PBEsol on HSE06 geometries predicts that Al on Ga's site next to Be on Ga's site in wurtzite GaN in P63mc (charge 0, spin 1/2, about Cs symmetry, nucleus: Ga with 4 N at 1.93 to 1.95 Å, 1.94 Å from the atom with the most spin, mean of 2 alike) has a ⁶⁹Ga quadrupolar coupling constant CQ of 12.5 MHz and an integrated spin magnetization in the atom's Voronoi volume of -0.002 electrons.